{"compound": "Ag2Sn intermetallic", "space_group": "C2/m, no. 12", "system": "Si_Sn, 1 in 12", "method": "r2SCAN+D3(BJ)-ATM", "substitutional energy [eV]": 0.83}